{"compound": "GeSi5", "space_group": "P-6m2", "system": "As substituting for Si (site 2 of 5), 1 in 40", "method": "mBEEF", "remark": "doubtful: it includes the strain energy of another functional's geometry", "ΔE_sub [eV]": 0.46}